Computed values

| Crystal | Symmetry | Case | Functional | Remark | Q (V_Ti mechanism, equilibrium, Ti-rich, from the most stable site) [eV] | Q (V_Ti mechanism, equilibrium, Si-rich, from the most stable site) [eV] |
|---|---|---|---|---|---|---|
| titanium disilicide (TiSi2) | Fddd | Fe dissolved, rich limits set by the pure elements or spontaneous vacancies, ignoring other compounds | RPBE on r2SCAN geometries | the same calculation in r2SCAN missed its lab check; this route is in doubt | 7.97 | 5.53 |
| Ti5Si3 | P63/mcm | dissolved Na, rich limits set by the pure elements or spontaneous vacancies, ignoring other compounds | r²SCAN | this method missed its lab check | 5.52 | 4.22 |